1. low-density amorphous structure of InGaZnO4 at 5.24 grams per cubic centimetre, O atom (neighbours Ga at 1.88 Å (which has 4 O), Ga at 1.92 Å (5 O), In at 2.11 Å (4 O); 3.41 Å from the defect) at an O vacancy (charge 0; the missing O was bonded to 2 In and 2 Zn; nearest metals In at 1.8 Å, In at 2.2 Å, Zn at 2.5 Å and Zn at 2.6 Å), 1 eV broadening, energy scale calibrated to ZnO's measured peak: r2SCAN with half a core hole (remark: such values missed their lab check; a learned potential made the glass) O K-edge absorption threshold (taken at a cross-section of 0.25 Mb) 530.82 eV, intensity-weighted mean energy of the O K-edge absorption (528–548 eV) 539.07 eV, position of the 1st of 4 absorption peaks at the O K edge 532.0 eV, energy of the 2nd of 4 maxima in the oxygen K-edge X-ray absorption spectrum 535.5 eV, photon energy at the 3rd of 4 O K-edge absorption maxima 537.6 eV, location of the 4th of 4 maxima in the O K-edge absorption cross-section 543.8 eV